{"formula": "Ge/Si(001)-2×1 with its top layer made of Ge and nothing else adsorbed", "case": "reaction SiHCl* → SiCl* + H* (decomposition of an adsorbed fragment; the group's H moves to a surface Ge atom that is two bonds from its site) bridging the two atoms of one dimer (Ge and Ge), slab area 2.36 nm² per cell", "xc": "r²SCAN+rVV10", "remark": "its k-points omit Γ, so the gap may be too wide", "E_HOMO − E_vac of the slab before the reaction step [eV]": -5.19, "lowest unoccupied orbital energy of the unreacted slab on the vacuum scale [eV]": -4.45}
{"formula": "Ge(110), with one H on each top Ge atom", "case": "etch step (*Ge)(*GeH)2Ge(OCH3) + HCl(g) → (*Ge)(*GeH)GeCl(OCH3) + *GeH2 (HCl breaking the Ge-Ge chain bond), 1.36 nm² cell", "xc": "r²SCAN+rVV10", "remark": "its k-points omit Γ, so the gap may be too wide", "E_HOMO − E_vac of the slab before reaction [eV]": -4.85, "slab conduction band minimum (CBM) including surface states, relative to vacuum, before reaction [eV]": -2.71}
{"formula": "hydroxylated HfO₂(1̄11) of the monoclinic phase, with 2.3 terminal and 2.3 bridging OH groups per nm²", "case": "reaction O-H* + NbCl5 → O-NbCl4* + HCl (first ligand exchange), slab area 1.31 nm² per cell", "xc": "r²SCAN+rVV10", "remark": "a surface atom is also pulled from its site; other bonds change too", "vacuum-referenced highest occupied level of the reacted slab once any volatile product has desorbed [eV]": -7.35, "slab LUMO energy relative to vacuum after the reaction step (any gaseous product removed) [eV]": -4.33, "change in slab dipole per cell along the outward normal from before to after the step, once any volatile product has left [e Å]": -0.42}
{"formula": "OH-terminated amorphous InGaZnO₄ (6.9 OH nm⁻²)", "case": "reaction O-H* + Sn(iPr)(NMe2)3 → O-Sn(iPr)(NMe2)2* + HNMe2 (first ligand exchange), slab area 1.16 nm² per cell", "xc": "r²SCAN+rVV10", "remark": "one patch of a glass that a learned potential made", "E_HOMO − E_vac of the slab before the reaction step [eV]": -5.87, "lowest unoccupied orbital energy of the unreacted slab on the vacuum scale [eV]": -4.00, "change in outward electric dipole moment per cell on forming the activated complex from the unreacted surface [e Å]": 0.45, "Hirshfeld charge at the TS geometry of the O atom taking part in the reaction [e]": -0.33}
{"formula": "β-Si₃N₄(0001) surface with 6.0 OH groups and 6.0 NH groups per nm²", "case": "etch step (*N)2Si(OH)2 + H2O(g) → (*N)Si(OH)3 + *NH (H2O breaking the Si-N back bond, with a neighbouring group of the surface as the proton's relay; once the site has reacted with 1 H2O; the site also has a dative bond to *NH2), supercell cross-section 1.50 nm²", "xc": "r²SCAN+rVV10", "remark": "one edge is a state of the slab's back; the surface is metastable, as it has a lower form", "E_HOMO − E_vac of the slab before reaction [eV]": -6.43, "slab conduction band minimum (CBM) including surface states, relative to vacuum, before reaction [eV]": -1.81}
{"formula": "Cl-covered Si(111)", "case": "reaction PH3(g) + Cl* → PH2* + HCl(g) (exchange with a surface group; the two bonds swap partners) at a surface Si atom, 1.15 nm² cell", "xc": "r²SCAN+rVV10", "remark": "its k-points omit Γ, so the gap may be too wide", "E_HOMO − E_vac of the slab before the reaction step [eV]": -6.01, "lowest unoccupied orbital energy of the unreacted slab on the vacuum scale [eV]": -4.82, "vacuum-referenced highest occupied level of the reacted slab once any volatile product has desorbed [eV]": -5.88, "slab LUMO energy relative to vacuum after the reaction step (any gaseous product removed) [eV]": -4.69}
{"formula": "clean a-Al₂O₃ surface", "case": "etch step *OH + *OH → *O + H2O(g) (H2O forming from OH and a neighbouring OH; once the site has reacted with 2 HCl), site O initially bonded to H (0.97 Å), Al (1.85 Å), Al (1.88 Å) and Al (2.40 Å), breaking the 0.97 Å bond, 1.11 nm² cell", "xc": "r²SCAN+rVV10", "remark": "one patch of a glass that a learned potential made; the initial surface may have a lower form", "E_HOMO − E_vac of the slab before reaction [eV]": -7.58, "slab conduction band minimum (CBM) including surface states, relative to vacuum, before reaction [eV]": -3.09}
{"formula": "AlAs(110) slab, otherwise clean", "case": "reaction CH3* + H* → CH4(g) (recombinative desorption) at two bonded surface atoms (Al-CH3 and As-H), slab area 1.36 nm² per cell", "xc": "r²SCAN+rVV10", "remark": "its k-points omit Γ, so the gap may be too wide", "E_HOMO − E_vac of the slab before the reaction step [eV]": -5.70, "lowest unoccupied orbital energy of the unreacted slab on the vacuum scale [eV]": -3.81, "vacuum-referenced highest occupied level of the reacted slab once any volatile product has desorbed [eV]": -5.81}
{"formula": "α-cristobalite SiO2(101) with 4.9 single silanols per nm²", "case": "reaction Ga-O-H* + ZnEt2 → Ga-O-ZnEt* + C2H6 (next cycle's ligand exchange; following O-H* + GaMe3 → O-GaMe2* + CH4 and then O-GaMe2* + H2O → O-GaMe(OH)* + CH4 and then O-GaMe(OH)* + H2O → O-Ga(OH)2* + CH4; the grafted Ga is bonded to one O and one OH of the surface), 1.63 nm² cell", "xc": "r²SCAN+rVV10", "remark": "the starting surface has a lower form", "vacuum-referenced highest occupied level of the reacted slab once any volatile product has desorbed [eV]": -6.50, "slab LUMO energy relative to vacuum after the reaction step (any gaseous product removed) [eV]": -1.74, "change in slab dipole per cell along the outward normal from before to after the step, once any volatile product has left [e Å]": -0.13}
{"formula": "AlN(101̄0) terminated by Al–NH₂ and N–H groups (one per surface Al and N, respectively)", "case": "reaction N-AlMeCl* + H → N-AlCl* + CH4 (ligand's removal by a hydrogen atom; following N-H* + AlMe2Cl → N-AlMeCl* + CH4; the grafted Al is bonded to one N and one NH2 of the surface), slab area 0.93 nm² per cell", "xc": "r²SCAN+rVV10", "vacuum-referenced highest occupied level of the reacted slab once any volatile product has desorbed [eV]": -3.86, "slab LUMO energy relative to vacuum after the reaction step (any gaseous product removed) [eV]": -2.18, "change in slab dipole per cell along the outward normal from before to after the step, once any volatile product has left [e Å]": -0.14}
{"formula": "bare GaSb(110)", "case": "etch step *SbH + HCl(g) → Cl (on 1 Ga) + *SbH-H (HCl splitting its H-Cl bond; once the site has reacted with 1 HCl), 1.58 nm² cell", "xc": "r²SCAN+rVV10", "remark": "its k-points omit Γ, so the gap may be too wide", "E_HOMO − E_vac of the slab before reaction [eV]": -5.32, "slab conduction band minimum (CBM) including surface states, relative to vacuum, before reaction [eV]": -4.00}
{"formula": "clean (100) facet of MgO", "case": "etch step PF3(g) → F (on 2 Mg) + PF2 (on 2 Mg and 1 O), with the surface's Mg-O parted (PF3 breaking its P-F bond), supercell cross-section 1.41 nm²", "xc": "r²SCAN+rVV10", "E_HOMO − E_vac of the slab before reaction [eV]": -5.47, "slab conduction band minimum (CBM) including surface states, relative to vacuum, before reaction [eV]": -1.40}
{"formula": "hydroxylated bixbyite In₂O₃(111) with 3.4 bridging OH per nm²", "case": "etch step *In + *OH + HF(g) + NH3(g) → *In-F + H2O(g) + NH3(g) (HF turning OH into H2O, with NH3 as the proton's relay), supercell cross-section 1.78 nm²", "xc": "r²SCAN+rVV10", "E_HOMO − E_vac of the slab before reaction [eV]": -5.78, "slab conduction band minimum (CBM) including surface states, relative to vacuum, before reaction [eV]": -4.04, "vacuum-referenced energy of the slab's highest occupied state after reaction and desorption of any volatile product [eV]": -5.88, "lowest unoccupied energy level of the slab relative to vacuum after the reaction step and removal of any gaseous product [eV]": -4.17}
{"formula": "otherwise H-covered diamond(110)", "case": "reaction BH2* → BH* + H* (decomposition of an adsorbed fragment; the group's H moves to a surface C atom that is bonded to its site) at two bonded surface atoms (C-BH2 and bare C), 1.07 nm² cell", "xc": "r²SCAN+rVV10", "remark": "its k-points omit Γ, so the gap may be too wide; the surface rearranged as it relaxed", "E_HOMO − E_vac of the slab before the reaction step [eV]": -3.80, "lowest unoccupied orbital energy of the unreacted slab on the vacuum scale [eV]": -1.98}
{"formula": "clean (110) facet of InAs", "case": "etch step HF(g) → F (on 1 In) + H (on 1 As) (HF splitting its H-F bond, starting over In and As), supercell cross-section 1.57 nm²", "xc": "r²SCAN+rVV10", "remark": "its k-points omit Γ, so the gap may be too wide", "E_HOMO − E_vac of the slab before reaction [eV]": -5.40, "slab conduction band minimum (CBM) including surface states, relative to vacuum, before reaction [eV]": -3.72}
{"formula": "a-Si₂N₂O with coverages of 1.7 nm⁻² for NH₂, 3.4 nm⁻² for OH and 3.4 nm⁻² for NH", "case": "etch step (*O)SiF3 + HF(g) → *OH + SiF4(g) (HF breaking the last Si-O back bond, with a neighbouring group of the surface as the proton's relay; once the site has reacted with 2 HF; the site also has a dative bond to *NH2), the Si whose 1.77 Å bond is severed, initially bonded to F (1.64, 1.64, 1.67 Å), N (1.74 Å) and O (1.77 Å), simulation cell of 1.18 nm²", "xc": "r²SCAN+rVV10", "remark": "one patch of a glass that a learned potential made; one site of one small amorphous model; the reference surface relaxed to a lower form; the surface is metastable, as it has a lower form", "E_HOMO − E_vac of the slab before reaction [eV]": -6.07, "slab conduction band minimum (CBM) including surface states, relative to vacuum, before reaction [eV]": -1.61}